[r²SCAN] pyrite-type GeN2 [Pa-3]: lattice thermal conductivity along a at 300 K by the Boltzmann equation in r2SCAN = 77.26 W/(m K), lattice thermal conductivity along b at 300 K by the Boltzmann equation in r2SCAN = 77.26 W/(m K), lattice thermal conductivity along c at 300 K by the Boltzmann equation in r2SCAN = 77.26 W/(m K), free path beyond which half of the heat is carried at 300 K by the Boltzmann equation in r2SCAN = 397.5 nm, mean lattice thermal conductivity with one isotope of each element at 300 K by the Boltzmann equation in r2SCAN = 85.58 W/(m K), share of the heat-carrying phonons' scattering that is by four-phonon collisions at 300 K by the Boltzmann equation in r2SCAN = 1.7 %
[r²SCAN] Tb2Co3Ge5 [Ibam]: shear modulus = 37 GPa, Young's modulus = 101 GPa
[r²SCAN] TiZrC [No. 74], (110) surface: work function = 3.61 eV
[HSE06] Mo2Ca3O9 [No. 15]: theoretical band gap = 4.02 eV